Computed values

- a-In-Ga-O (cation ratio In:Ga = 1:5), O atom (bonded to 1 In and 2 Ga; 2.77 Å from the defect) at interstitial H (charge -1; as H on metal; nearest metals Ga at 1.6 Å, Ga at 2.9 Å, In at 3.4 Å, In at 3.4 Å and Ga at 3.5 Å): r²SCAN (remark: such values missed their lab check; a learned potential made the glass; usually not the lowest form at this charge) NQCC C_Q for ¹⁷O 5.08 MHz, η (EFG) 0.67
- a-InGaZnO (In:Ga:Zn = 1:4:1), O atom (bonded to 3 Ga and 1 Zn; 2.77 Å from the defect) at an O vacancy with one H 2.0 Å away (charge -1; as H on metal; the missing O was bonded to 1 In and 2 Ga; the metals nearest to the vacant site are Ga at 1.5 Å, In at 1.6 Å, Ga at 2.3 Å, Ga at 3.3 Å and Zn at 3.6 Å): HSE06 on r2SCAN geometries (remark: such values missed their lab check; a learned potential made the glass; metals trap two of the electrons, and in HSE06 such forms are almost never as stable as charge +1) NQCC C_Q for ¹⁷O -3.46 MHz
- a-In-Ga-O (cation ratio In:Ga = 2:1), O atom (bonded to 4 In; 3.98 Å from the defect) at an O vacancy (charge 0; the missing O was bonded to 4 In; nearest metals In at 1.8 Å, In at 1.9 Å, In at 2.4 Å, In at 2.5 Å and Ga at 3.5 Å): HSE06 on r2SCAN geometries (remark: such values missed their lab check; a learned potential made the glass) NQCC C_Q for ¹⁷O 2.48 MHz
- amorphous Ga-Zn oxide (Ga:Zn = 5:1), O atom (bonded to 3 Ga; 3.00 Å from the defect) at an O vacancy (charge +2; the missing O was bonded to 3 Ga; nearest metals Ga at 2.1 Å, Ga at 2.6 Å, Ga at 2.7 Å, Ga at 2.9 Å and Ga at 3.8 Å): HSE06 on r2SCAN geometries (remark: such values missed their lab check; a learned potential made the glass; includes a lasting rearrangement of the glass) NQCC C_Q for ¹⁷O 4.46 MHz
- amorphous In-Ga-Zn oxide (In:Ga:Zn = 3:2:1), O atom (bonded to 2 In and 1 Ga; 3.32 Å from the defect) at an O vacancy (charge 0; the missing O was bonded to 1 In and 2 Ga; nearest metals Ga at 1.5 Å, Ga at 1.7 Å, In at 2.7 Å, Ga at 3.3 Å and Zn at 3.6 Å): r²SCAN (remark: such values missed their lab check; a learned potential made the glass) NQCC C_Q for ¹⁷O 5.49 MHz, η (EFG) 0.21
- a-Ga-Zn-O (cation ratio Ga:Zn = 1:2), O atom (bonded to 2 Ga and 1 Zn; 4.00 Å from the defect) at an O vacancy (charge 0; the missing O was bonded to 2 Ga and 1 Zn; nearest metals Zn at 1.5 Å, Ga at 1.9 Å, Ga at 2.4 Å, Ga at 2.9 Å and Zn at 3.2 Å): HSE06 on r2SCAN geometries (remark: such values missed their lab check; a learned potential made the glass; includes a lasting rearrangement of the glass) NQCC C_Q for ¹⁷O 5.30 MHz
- a-Ga-Zn-O (cation ratio Ga:Zn = 1:1), O atom (bonded to 2 Ga and 2 Zn; 3.00 Å from the defect) at an O vacancy (charge 0; the missing O was bonded to 2 Ga and 1 Zn; nearest metals Zn at 1.4 Å, Ga at 1.7 Å, Ga at 3.0 Å, Ga at 3.1 Å and Ga at 3.4 Å): HSE06 on r2SCAN geometries (remark: such values missed their lab check; a learned potential made the glass) NQCC C_Q for ¹⁷O 2.84 MHz
- a-InGaZnO (In:Ga:Zn = 1:3:6), O atom (bonded to 1 Ga and 3 Zn; to 1 Ga and 2 Zn without the defect; 2.46 Å from the defect) at interstitial H (charge -1; as H on metal; nearest metals Zn at 1.7 Å, Ga at 1.7 Å, Zn at 2.5 Å, Zn at 2.9 Å and Zn at 3.1 Å): LAK on r2SCAN geometries (remark: such values missed their lab check; a learned potential made the glass; usually not the lowest form at this charge) NQCC C_Q for ¹⁷O 2.96 MHz
- a-Ga-Zn-O (cation ratio Ga:Zn = 2:1), O atom (bonded to 3 Ga; 3.93 Å from the defect) at an O vacancy (charge +2; the missing O was bonded to 2 Ga and 1 Zn; nearest metals Zn at 1.9 Å, Ga at 1.9 Å, Ga at 3.0 Å, Zn at 3.3 Å and Ga at 3.5 Å): HSE06 on r2SCAN geometries (remark: such values missed their lab check; a learned potential made the glass) NQCC C_Q for ¹⁷O 5.30 MHz
- a-In-Zn-O (cation ratio In:Zn = 5:1), O atom (bonded to 3 In and 1 Zn; to 4 In without the defect; 3.76 Å from the defect) at interstitial H (charge -1; as a hydroxyl; nearest metals Zn at 2.4 Å, In at 2.6 Å, In at 2.6 Å, In at 2.7 Å and In at 2.9 Å): HSE06 on r2SCAN geometries (remark: such values missed their lab check; a learned potential made the glass; metals trap two of the electrons, and in HSE06 such forms are almost never as stable as charge +1; includes a lasting rearrangement of the glass) NQCC C_Q for ¹⁷O -3.82 MHz
- a-In-Zn-O (cation ratio In:Zn = 2:1), O atom (bonded to 4 In; 3.82 Å from the defect) at interstitial H (charge +1; as a hydroxyl; nearest metals Zn at 2.4 Å, In at 2.6 Å, In at 2.7 Å, In at 2.7 Å and Zn at 3.0 Å): LAK on r2SCAN geometries (remark: such values missed their lab check; a learned potential made the glass; includes a lasting rearrangement of the glass; the sign means little, as η is near 1) NQCC C_Q for ¹⁷O -1.33 MHz
- a-InGaZnO (In:Ga:Zn = 2:1:2), O atom (bonded to 3 In and 1 Zn; to 2 In and 1 Zn without the defect; 2.51 Å from the defect) at interstitial H (charge -1; as H on metal; nearest metals In at 1.8 Å, In at 2.0 Å, Zn at 2.4 Å, Zn at 2.7 Å and In at 3.2 Å): r²SCAN (remark: such values missed their lab check; a learned potential made the glass; usually not the lowest form at this charge) NQCC C_Q for ¹⁷O 1.72 MHz, η (EFG) 0.67